DFT results

Formula & Space group & Method & c44 [GPa] & Hill-averaged Poisson ratio & Longitudinal sound velocity vl (polycrystalline) [km s⁻¹] & S-wave velocity of the polycrystalline material [km s⁻¹] & ΘD (elastic) [K] \\
\hline
Al6La2Zn3 & No. 189 & PET-OMat-S (machine-learned potential) & 47.14 & 0.217 & 5.371 & 3.229 & 388.8 \\
Li2TiF6 & P-31m & SevenNet-0 (machine-learned potential) & 31.53 & 0.263 & 5.671 & 3.217 & 483.6 \\
CoFe2NiPt2 & No. 99 & PET-OMat-S (machine-learned potential) & 113.2 & 0.129 & 3.967 & 2.590 & 359.8 \\
Al3Co & No. 136 & EAM (force field) & 82.14 & 0.301 & 8.185 & 4.370 & 590.5 \\